First-principles data

| compound | symmetry | system | functional | remark | result |
|---|---|---|---|---|---|
| InAl3N3P | P3m1 | S substitutional on P (S_P), substituted fraction x = 1/4 | r2SCAN+SOC | - | mean density of states in a window of roughly ±0.4 eV centred on E_F 0.062 states/eV per atom |
| FrAlGe | P4/nmm | Si substitutional on Ge (Si_Ge), substituted fraction x = 1/8 | DFT (PBEsol) | doubtful | mean density of states in a window of roughly ±0.4 eV centred on E_F 0.171 states/eV per atom |
| MoIr2Rh4Ga | P4/mmm | - | vdW-DF-cx | - | mean density of states in a window of roughly ±0.4 eV centred on E_F 0.701 states/eV per atom |
| Au3In3Sb | R-3 | Pb substitutional on In (Pb_In), substituted fraction x = 1/12 | HSE12s | - | mean density of states in a window of roughly ±0.4 eV centred on E_F 0.322 states/eV per atom |
| Nb2MoVS8 | P-6m2 | Se substitutional on S (Se_S) (site 2 of 4), substituted fraction x = 1/24 | rVV10 | - | mean density of states in a window of roughly ±0.4 eV centred on E_F 0.495 states/eV per atom; spin polarisation in the vicinity of the Fermi level -7.08 %; cell spin magnetic moment 3.177 μ_B; maximum local spin moment 0.882 μ_B |
| Hf3NbMo2N6 | R3 | neutral Hf vacancy defect (v_Hf) (site 1 of 3), 48 atoms per supercell | DFT (r2SCAN) | - | mean density of states in a window of roughly ±0.4 eV centred on E_F 0.352 states/eV per atom |
| ErAuPb | F-43m | - | DFT (PBEsol) | - | mean density of states in a window of roughly ±0.4 eV centred on E_F 1.907 states/eV per atom; spin polarisation in the vicinity of the Fermi level -81.59 %; maximum local spin moment 2.548 μ_B |
| ScNi4Au | F-43m | neutral Sc vacancy, 24-atom cell | hybrid DFT (HSE06) | - | mean density of states in a window of roughly ±0.4 eV centred on E_F 0.619 states/eV per atom |
| L12 TaCo3 | Pm-3m | - | DFT (LDA) | - | mean density of states in a window of roughly ±0.4 eV centred on E_F 1.118 states/eV per atom |
| ZrPt3Se5Te3 | P3m1 | Br substitutional on Se (Br_Se) (site 5 of 5), substituted fraction x = 1/15 | DFT (r2SCAN) | - | mean density of states in a window of roughly ±0.4 eV centred on E_F 0.353 states/eV per atom |
| Mn4CoNi15 | P4/mmm | - | DFT (PBEsol) | - | mean density of states in a window of roughly ±0.4 eV centred on E_F 1.132 states/eV per atom; spin polarisation in the vicinity of the Fermi level -9.43 %; maximum local spin moment 3.153 μ_B |
| GdSn3 | P4/mmm | - | PBEsol+U | - | mean density of states in a window of roughly ±0.4 eV centred on E_F 0.498 states/eV per atom; maximum local spin moment 6.948 μ_B |
| ZrRhAl5 | P4/mmm | neutral Rh vacancy defect (v_Rh), 28 atoms per supercell | DFT (PBEsol) | - | mean density of states in a window of roughly ±0.4 eV centred on E_F 0.348 states/eV per atom |
| V2GaSi3 | Fdd2 | - | DFT (PBEsol) | - | mean density of states in a window of roughly ±0.4 eV centred on E_F 0.454 states/eV per atom |
| Mg5Pd4In4 | P-1 | - | optB88-vdW | - | mean density of states in a window of roughly ±0.4 eV centred on E_F 0.273 states/eV per atom |
| Mn3TeO8 | P2 | - | DFT (r2SCAN) | - | mean density of states in a window of roughly ±0.4 eV centred on E_F 0.197 states/eV per atom; spin polarisation in the vicinity of the Fermi level 99.38 %; maximum local spin moment 3.424 μ_B |